First-principles data

harmonic transition-state theory on rev-vdW-DF2 gives the reaction Al(CH3)ClI* → Al(CH3)I* + Cl* on Al-terminated γ-TiAl(110) (remark: this method missed its lab check on barriers) a log10 of the forward rate constant in s⁻¹ at 200 °C of 10.7, a log10 of the forward rate constant in s⁻¹ at 300 °C of 11.1, a log10 of the forward rate constant in s⁻¹ at 400 °C of 11.3, a log10 of the reverse rate coefficient in s⁻¹ per surface site at 300 °C, for unit coverages of the reacting species of 12.1 and a log10 of the reactive sticking coefficient at 300 °C of 0.0. harmonic transition-state theory on r2SCAN+rVV10//rev-vdW-DF2 gives Al(Me-amd)(C₂H₅)* → Al(C₂H₅)* + Me-amd* on Al/Ir-terminated IrAl(110) (Me-amd: N,N'-dimethylacetamidinate) (remark: the same calculation in rev-vdW-DF2 missed its lab check on barriers; the saddle has no imaginary mode on a rigid slab) a log10 of the forward rate constant in s⁻¹ at 200 °C of 10.3, a log10 of the forward rate constant in s⁻¹ at 300 °C of 10.8, a log10 of the forward rate constant in s⁻¹ at 400 °C of 11.2 and a log10 of the reverse rate coefficient in s⁻¹ per surface site at 300 °C, for unit coverages of the reacting species of 9.4.